Simulation summary

At the r2SCAN on r2SCAN+rVV10 geometries level, reacted trisilylamine (split into H8NSi3 (on Si) and H (on Si)) on bare Si(100), with buckled dimers (p(2×2)) (coverage 0.85 per nm²) (remark: other products may be lower) shows an adsorbate-induced vacuum level shift relative to the adsorbate-free surface of -0.68 eV. At the r2SCAN on r2SCAN+rVV10 geometries level, intact adsorbed aniline on amorphous Al2O3 with 7.2 OH per nm² (coverage 0.90 per nm²) (remark: one small patch, and a learned potential made the glass; the surface is metastable, as it has a lower form) shows an adsorbate-induced vacuum level shift relative to the adsorbate-free surface of -0.62 eV. At the r2SCAN on r2SCAN+rVV10 geometries level, intact adsorbed HfCl4 on α-cristobalite SiO$_{2}$(101) surface with 4.9 single silanol groups per nm² (surface coverage 0.61 nm⁻²) shows an adsorbate-induced vacuum level shift relative to the adsorbate-free surface of 0.38 eV. According to r2SCAN on r2SCAN+rVV10 geometries, adsorbed atomic S on β-Si$_{3}$N$_{4}$ (0001) facet functionalized with NH$_{2}$ at 6.0/nm² and NH at 6.0/nm² (surface coverage 0.67 nm⁻²) (remark: at best metastable, as a reacted form is lower) has an adsorbate-induced vacuum level shift relative to the adsorbate-free surface of 0.88 eV. At the r2SCAN on r2SCAN+rVV10 geometries level, intact adsorbed 1,3-dimethylimidazol-2-ylidene on amorphous HfO$_{2}$ with 6.7 OH groups/nm² (surface coverage 0.84 nm⁻²) (remark: one small patch, and a learned potential made the glass) shows an adsorbate-induced vacuum level shift relative to the adsorbate-free surface of -0.76 eV. According to r2SCAN on r2SCAN+rVV10 geometries, intact adsorbed SiHCl3 on bare amorphous InGaZnO4 (coverage 0.86 per nm²) (remark: one small patch, and a learned potential made the glass; partly dissociated, with a bond stretched by over 18%; at best metastable, as a reacted form is lower) has an adsorbate-induced vacuum level shift relative to the adsorbate-free surface of 0.02 eV.